{"formula": "6H-silicon carbide", "sg": "No. 186", "xc": "r²SCAN+rVV10", "remark": "doubtful: it includes the strain energy of another functional's geometry", "relative energy E_rel (reference: P3m1 structure) [meV atom⁻¹]": -880.0}